formula & space group & theory & remark & formation energy [eV/atom] \\
\hline
Pb$_{8}$SSe$_{5}$Te$_{2}$ & Pm, No. 6 & rev-vdW-DF2 & - & -0.51 \\
Sn$_{2}$CGe & R3m, No. 160 & PBE & - & 0.64 \\
LiPd$_{4}$AuAl$_{2}$ & R$\bar{3}$m, No. 166 & PBE & doubtful: it includes the strain energy of another functional's geometry & -0.66 \\
Na4PtO4 & I4/m & revPBE & doubtful: it includes the strain energy of another functional's geometry & -1.06 \\